Compound; System; Functional; Result
H-terminated Si(110) (one H per top-layer Si atom); reaction PH3 → PH2* + H* (opening one of the surface's Si-Si bonds), supercell area of 1.25 nm²; r2SCAN+rVV10; "P–Si separation at the saddle point for the bond that forms 2.25 Å; H–Si separation at the saddle point for the bond that forms 2.18 Å; d_TS(P–H) of the bond cleaved in the reaction 1.48 Å; interatomic Si–Si distance at the TS for a bond that breaks 3.80 Å; lower bound for the imaginary normal-mode frequency of the first-order saddle point 371 cm⁻¹; zero-point correction to the TS energy referenced to the separated reactants 0.00 eV"
otherwise H-terminated Si(001)-(2×1) with rebonded SB steps; "reaction PH3(g) → PH2* + H* (dissociative adsorption; PH2 goes to the Si atom and H to the Ge atom) at two neighbouring rebonded atoms at a step's foot (bare Si and bare Ge), surface supercell of 4.73 nm²"; r2SCAN+rVV10; "R(P-Si) in the transition-state geometry, new bond 2.26 Å; R(H-Ge) in the transition-state geometry, new bond 1.95 Å; TS bond length of the P–H bond that is cleaved 1.65 Å; lower bound on the size of the imaginary frequency along the reaction coordinate at the TS 681 cm⁻¹"